Q: What does rev-vdW-DF2//r2SCAN+rVV10 give for (cyclopentadienyl)tris(dimethylamido)hafnium adsorbed on a full inhibitor layer of thiophene (bound by thiophene → C4H4S*; 2.5 per nm²) on Ru (0001), bare (surface cell area 1.57 nm²) (remark: not checked against measurements)?
A: The E<sub>ads</sub> of the molecule (negative = bound) is -0.84 eV.

Q: What does transition-state theory on rev-vdW-DF2//r2SCAN+rVV10 give for the reaction MoO2Br2 → MoOBr2* + O* on bare Mo(110) (1.12 nm² cell, gas at 10 Pa) (remark: this method missed its lab check on sticking probabilities; a higher saddle may lie on the way; a structure isn't fully relaxed; an unconfirmed saddle; the adsorbed molecule has a nearly broken bond; with estimated vibrations)?
A: The common logarithm of the forward reaction rate coefficient (per second, from the adsorbed state) at 250 °C is 11.5.

Q: What does RPBE-D3//r2SCAN+rVV10 give for NH<sub>3</sub>/Ge(100)-(2×1)-Cl (one Cl bonded to each dimer atom) (molecular adsorption, coverage 0.78 nm⁻²) (remark: not checked against measurements)?
A: The adsorption energy (negative if bound) is -0.34 eV.

Q: What does DD-PBE0 on HSE06 geometries give for a Zr–O defect pair (Zr<sub>Si</sub>–O<sub>i</sub>) in α-quartz silica in P3<sub>2</sub>21, no. 154 (charge +2, spin 1, about C1 symmetry, nucleus: Zr with 5 O at 1.89 to 2.36 Å, part of the defect, 3.45 Å from the atom with the most spin) (remark: the isotropic part is numerically unsure by about 3 MHz; the isotropic part lacks core polarization)?
A: The ⁹¹Zr isotropic hyperfine coupling constant is 0.25 MHz.

Q: What does rev-vdW-DF2//r2SCAN+rVV10 give for the reaction SiHCl3(g) → SiCl3* + H* (dissociative adsorption) at two neighbouring atoms of a step's edge (bare Si and bare Si) on otherwise H-passivated Si(001)-2×1 surface with non-rebonded SB steps (4.73 nm² supercell) (remark: r2SCAN+rVV10 missed its lab check on barriers; a spin crossing wasn't calculated; its electronic state is in doubt)?
A: The activation energy with respect to the adsorbed reactant is 0.27 eV, the transition-state energy relative to the separated reactants is -0.11 eV, the barrier for the reverse reaction is 2.11 eV and the effective energy barrier (largest climb from any state to any later state on the path) is 0.27 eV.

Q: What does HSE06 on r2SCAN+rVV10 geometries give for Mg-doped wurtzite ZnO with Mg on 4.17% of cation sites (stress-free, single Zn<sub>46</sub>Mg<sub>2</sub>O<sub>48</sub> special quasirandom structure, lowest-barrier path found without constraints for polarization reversal in 48 formula units)?
A: The calculated E<sub>g</sub> (at the transition state) is 2.67 eV.

Q: What does DFT-PBEsol give for the polar Pca2₁ phase of Hf<sub>0.5</sub>Zr<sub>0.5</sub>O<sub>2</sub> with 12.5 cat.% V and N on 6.25% of anion sites (no applied stress, random alloy modelled by one Hf<sub>14</sub>Zr<sub>14</sub>V<sub>4</sub>O<sub>60</sub>N<sub>4</sub> SQS, single-domain, axis convention: 1 the longest axis, 3 parallel to P on the fluorite-referenced branch) (remark: not checked against measurements)?
A: The stiffness tensor element c<sub>44</sub> is 71 GPa, the stiffness tensor element c<sub>55</sub> is 38 GPa and the stiffness tensor element c<sub>66</sub> is 85 GPa.

Task: estimate the harmonic transition-state theory on r2SCAN+rVV10//rev-vdW-DF2 result for the reaction Ir(MeCp)* + O* → Ir* + cyclo[C(CH3)(O)CHCHCHCH]* on Ir(211) (remark: the same calculation in rev-vdW-DF2 missed its lab check on barriers; the saddle is only one stage's, and another may be higher; the barrier may be too low, as DFT didn't follow the whole path; DFT didn't follow the whole path).
Answer: log10 of the forward reaction rate per site in s⁻¹ at unit coverages and 200 °C -25.7, log10 of the forward reaction rate per site in s⁻¹ at unit coverages and 300 °C -19.1, log10 of the forward reaction rate per site in s⁻¹ at unit coverages and 400 °C -14.5 and lg(k<sub>rev</sub>/s⁻¹) at 300 °C, site-normalised, unit coverages -9.3